DFT results

Calculations on P_O in α-Ga2O3 (charge -1, no free-carrier scattering, 1e20 defects/cm³) with r2SCAN + T-matrix and Boltzmann transport (remark: this method missed its lab check on dopants that give free carriers; the defect's scattering is probably a little low) yield a mean phonon-defect scattering rate from the force-constant change alone (1.5 THz) of 6.1 ns⁻¹, a mean phonon-defect scattering rate from the force-constant change alone (2 THz) of 30 ns⁻¹, a mean phonon-defect scattering rate from the force-constant change alone (3 THz) of 200 ns⁻¹, a mean phonon-defect scattering rate from the force-constant change alone (4 THz) of 130 ns⁻¹, a mean phonon-defect scattering rate from the force-constant change alone (6 THz) of 120 ns⁻¹ and a mean phonon-defect scattering rate from the force-constant change alone (8 THz) of 160 ns⁻¹.